First-principles data

rev-vdW-DF2 predicts that one silicon atom adsorbed on the bare (001) face of β-phase Mo2N has a d_min(adatom–N) at the saddle point of the lowest-energy hopping path of 2.30 Å, a zTS − z_top(clean) for the lowest-barrier hop of 1.59 Å, a q_Bader at the saddle point of the easiest hop of 0.06 e and an absolute Hirshfeld spin moment of the adatom at the saddle point of the easiest hop of 0.00 μ_B.
B2GP-PLYP-D3(BJ)//ωB97X-D3(BJ) gives gaseous SiCl2(OSiH3) (name: dichloro(siloxo)silicon) (remark: not checked against measurements) an IP_vert of 8.81 eV, an adiabatic ionization energy of 7.24 eV, an E(neutral) − E(anion) with both at the neutral equilibrium geometry of 1.48 eV, an AEA of 2.59 eV and a vertical detachment energy of the anion of 3.61 eV.
HSE06 hybrid DFT predicts that Ti at the Zr position in monoclinic zirconium(IV) oxide (charge +1, spin 1/2, about C1 symmetry, nucleus: Ti with 7 O at 1.86 to 2.29 Å, part of the defect, 2.07 Å from the atom with the most spin) (remark: a lower, rearranged state exists) has a spin-up minus spin-down electron count in the atom's Voronoi cell of -0.033 electrons, a l = 0 projected spin population in the atom's PAW sphere of -0.002 electrons, a p-projected spin magnetization within the atom's PAW sphere of -0.003 electrons and a d contribution to the site's PAW-sphere spin magnetisation of -0.032 electrons.
transition-state theory on optB88-vdW//r2SCAN+rVV10 (no better than guessing on published processes) gives the initial uptake of MoO2Br2 after the inhibitor acetylacetone (enol) (100 Pa; a full layer wherever it stays) on bare Mo(110) vs. amorphous Si3N4, NH2 and NH densities 4.3 and 4.3 nm⁻² (partial pressure of the precursor: 10 Pa) (remark: r2SCAN+rVV10 missed its lab check on sticking probabilities; first steps on ideal surfaces, not a film's selectivity; one patch of a glass that a learned potential made; the limits are for a further step that takes 1 s or no time; the slab has a lower form; this approach missed its lab check on selectivity; uptake on Mo(110) is rough) a lower limit of log10 of the uptake-rate ratio Mo(110)/Si3N4 at 250 °C of 8.0, a lower limit of log10 of the uptake-rate ratio Mo(110)/Si3N4 at 400 °C of 3.1, a lower limit of log10 of the uptake-rate ratio Mo(110)/Si3N4 at 550 °C of -0.1, an upper bound on log10 of the uptake-rate ratio, Mo(110) to Si3N4, at 250 °C of 13.3, an upper bound on log10 of the uptake-rate ratio, Mo(110) to Si3N4, at 400 °C of 10.2 and an upper bound on log10 of the uptake-rate ratio, Mo(110) to Si3N4, at 550 °C of 8.2.
harmonic transition-state theory on r2SCAN+rVV10//rev-vdW-DF2 gives TaNF2_ad → TaF2_ad + N_ad on TaN(10-11) (ε phase, N termination) (remark: the same calculation in rev-vdW-DF2 missed its lab check on barriers; the saddle has no imaginary mode on a rigid slab) a log10 of the forward rate coefficient in s⁻¹ at 200 °C of -3.0, a log10 of the forward rate coefficient in s⁻¹ at 300 °C of -0.2, a log10 of the forward rate coefficient in s⁻¹ at 400 °C of 1.8 and a log10 of the reverse rate coefficient in s⁻¹ per surface site at 300 °C, for unit coverages of the reacting species of 8.3.
r2SCAN ΔSCF on r2SCAN+rVV10 geometries gives a surface W atom (bonded to 10 W, and to Al of the adsorbate; level with the adsorbate-free surface's top heavy atom; W-W 2.64 to 3.30 Å, W-adsorbate Al 2.70 Å; one of 2 alike) beside the adsorbed product of the step AlMe3 → AlMe2* + Me* on W(110) (clean surface) (0.88 nm⁻² coverage) (remark: its lab check passed, but had no case like this; the product may have lower forms) a W 4f7/2 core-level binding energy (CLBE, Fermi-level reference, aligned to one measured peak) of 30.90 eV, a XPS chemical shift of W 4f7/2 from the substrate component of -0.49 eV, an initial-state term of ΔEB(W 4f7/2) relative to the substrate line of -0.36 eV and a screening component of the substrate-referenced tungsten 4f7/2 binding-energy shift of -0.13 eV.
HSE06 ΔSCF on r2SCAN+rVV10 geometries gives a Ga atom (in C4H10Ga; bonded to 2 C, and to 2 O of the surface) of reacted GaEt3 (split into C4H10Ga (on O) and C2H5 (on Ga)) on bare a-InGaZnO4 (0.86 nm⁻² coverage) (remark: not checked against measurements; one small patch, and a learned potential made the glass; other products may be lower) a core-level Ga 2p3/2 binding-energy shift (relative to Ga bonded to 3 C in gaseous GaEt3) of -0.57 eV.
B2GP-PLYP-D3(BJ)//ωB97X-D3(BJ) gives dissociative electron capture by gaseous Ru(CO)3(N2) to form the Ru(CO)3⁻ anion and neutral N2 (remark: not checked against measurements) a 0 K thermochemical threshold energy of -1.02 eV.
r2SCAN+rVV10 gives monoclinic (P21/c) ZrO2 with Ba on 3.12% of the cation sites and compensating vacancies on 1.56% of the O sites (clamped to the polar phase's (001) plane at -2% biaxial strain, in its own lowest orientation, one quasi-random Zr31BaO63 cell) a density ρ of 6.028 g/cm^3 and an effective polar phonon frequency ω_eff of 359 cm^-1.
DFT (PBEsol) predicts that the band of the symmetric Mo-Cl stretch of Cl bonded to Mo (one mode per cell) at the reacting site after the step N-H* + MoCl5 → N-MoCl4* + HCl on β-Si3N4(0001) with 6.0 NH2/nm² and 6.0 NH/nm² (in-plane cell area of 1.5 nm²) (remark: such values missed their lab check in r2SCAN+rVV10; the product may have lower forms; less sure, as it couples to atoms that were held) has a harmonic vibrational frequency of 345 cm^-1.
HSE06 (partly with r2SCAN force constants) + T-matrix and Boltzmann transport predicts that Ir at the C position in 3C-carborundum (charge +1, defect conc. 1E20 cm-3, w/o free-carrier scattering) (remark: the same calculation in r2SCAN missed its lab check on dopants that give free carriers; from a small supercell, whose images affect the defect strongly) has a κ_lat at room temperature with the defects modeled as pure mass disorder of 169 W m-1 K-1.
HSE06+rVV10 on r2SCAN+rVV10 geometries gives single Li atom on freestanding pristine monolayer MoTe2 in the 1H phase (remark: the same calculation in r2SCAN+rVV10 missed its lab check) a maximum binding energy over all sites, relative to the free atom (positive = bound) of 1.60 eV and a penetration transition-state energy vs. free atom of -0.26 eV.
r2SCAN meta-GGA gives a Zn atom (bonded to 4 O; 3.62 Å from the defect) at interstitial H (charge +1; as a hydroxyl; nearest metals Zn at 2.4 Å, In at 2.7 Å, In at 2.7 Å, In at 2.7 Å and Ga at 3.4 Å) in amorphous In-Ga-Zn oxide (In:Ga:Zn = 3:1:2) (remark: not checked against measurements; a learned potential made the glass; without the cell's charged background, about 0.2 eV higher per unit of positive charge; with the core hole its sign may differ) an initial-state Zn 1s core-level binding energy shift relative to the Zn average in the defect-free film of 0.09 eV and a Zn 1s binding energy shift in the initial-state approximation, relative to the same atom without the defect of 0.11 eV.
RPBE//r2SCAN+rVV10 predicts that the reaction Al (adatom) + Ge (top layer) → Al (top layer) + Ge (adatom) (incorporation of an adatom) on clean Ge(001)-2x1 (A = 2.56 nm² per surface cell) (remark: not checked against measurements) has an E_inc (negative = favorable) of -0.17 eV.
r2SCAN+rVV10 gives polar orthorhombic (Pca21) Hf0.5Zr0.5O2 with Ga on 12.5% of the cation sites and compensating vacancies on 3.12% of the O sites ((001) film at +2% biaxial strain, one quasi-random Hf14Zr14Ga4O62 cell, single domain, axis 1 the long one and 3 along the polarization as counted from fluorite) (remark: not checked against measurements; the polar phase is strongly distorted) an e33 of -1.87 C/m², an e31 of -2.46 C/m², an e32 of -1.80 C/m², an e15 of -0.29 C/m² and an e24 of 0.30 C/m².
rev-vdW-DF2 predicts that the transition state for diffusion of B into the Si-terminated C54-TiSi2(111) surface (axes a < b < c, 1.5 B atoms/nm², between its most stable site on the surface and that up to 2.15 Å deep) (remark: the clean surface is partly reconstructed) has a lower transverse-mode frequency of boron in the rigid-lattice approximation of 494 cm^-1 and a higher of the two B vibrational frequencies perpendicular to the path (host atoms fixed) of 708 cm^-1.
r2SCAN+rVV10 predicts that a cluster of 5 Cu atoms on α-cristobalite SiO2(101) terminated by 2.4 OSi(CH3)3 and 2.4 OH groups per square nanometer (most stable of the structures adsorbed flat) (remark: the flat form isn't level) has a shortest Cu-Cu bond length in the cluster of 2.28 Å, a shortest adsorbate–H(surface) distance of 1.96 Å, a Q_Bader of the cluster of 0.08 e, a Hirshfeld net spin population N↑ − N↓ of the cluster of 0.8 μ_B and an E_adh, frozen free-cluster reference (positive = bound) of 0.78 eV.
ωB97M-V/SMD//B3LYP-D4 predicts that the aqueous cleavage of the Si-O bond of Si(CH(CH3)2)(OH)2-OSiH3 (a cluster model of a low-k film or a silane's monolayer) by HF (3 additional explicit water molecules, 1 M etchant, associative mechanism) (remark: this method missed its lab check; in ωB97M-V/SMD it lies below a neighboring minimum, so is no barrier from that side) has a ΔG of TS2 vs. separated reactants (H transfer, 25 °C) of 54.6 kJ mol⁻¹.
rev-vdW-DF2//r2SCAN+rVV10 predicts that the etch step *RuO + *O → RuO2(g) (the Ru is an adatom, and takes O from the terrace) on Ru(0001) with 1.0 O/nm² on the terrace (surface area of 1.01 nm² per cell) (remark: not checked against measurements; a higher saddle may lie on the way; a structure isn't fully relaxed; its electronic state is in doubt; the open-shell product is less sure; the saddle may be that of another motion) has an overall barrier including desorption (largest rise from any state to a later one) of 5.18 eV.
binary-encounter-Bethe (BEB) theory on Hartree-Fock orbitals with an ωB97M-V threshold gives gaseous TiCl(NH2) (name: amidochlorotitanium) (remark: not checked against measurements; Hartree-Fock's electronic state may differ from DFT's) a maximum total electron-impact ionization cross section of 9.65 Å² and a position of the maximum in the electron ionisation cross-section of 73 eV.
CCSD(T)//ωB97X-D3(BJ) gives gaseous iPrNH2 (name: isopropylamine) an IP_vert of 9.49 eV and an adiabatic ionization energy of 8.75 eV.
HSE06 hybrid DFT predicts that the Al interstitial in elemental silicon (charge +2, spin 1/2, about Td symmetry, nucleus: Si with 4 Si at 2.35 to 2.36 Å, 9.73 Å from the atom with the most spin, mean of 12 alike) (remark: the isotropic part lacks core polarization) has a Si-29 contact hyperfine constant of -2.40 MHz and an A_dip(²⁹Si) (A∥ = A_iso + 2A_dip) of -0.27 MHz.
HSE06 hybrid DFT gives wurtzite GaN with Mg on 12.5% of the cation sites and Ti on 12.5% of the cation sites (stress-free, one quasi-random Ga36Mg6Ti6N48 cell) (remark: not checked against measurements) a lattice parameter a of 3.224 Å and a lattice constant c of 5.175 Å.
LAK with a full core hole on r2SCAN geometries gives an O atom (of a hydroxyl; neighbours Zn at 2.02 Å (which has 4 O), Zn at 2.09 Å (5 O), In at 2.17 Å (6 O); H at 0.996 Å; 1.0 Å from the defect) at interstitial H (charge +1; as a hydroxyl; nearest metals Zn at 2.4 Å, In at 2.6 Å, Zn at 2.6 Å, Ga at 2.7 Å and In at 2.8 Å) in amorphous In-Ga-Zn oxide (In:Ga:Zn = 2:1:1) (remark: such values missed their lab check; a learned potential made the glass; includes a lasting rearrangement of the glass) a defect-induced shift of the same atom's O K-edge onset of 1.94 eV and an E_centroid(with defect) − E_centroid(without defect) for the same atom's O K-edge absorption of 1.22 eV.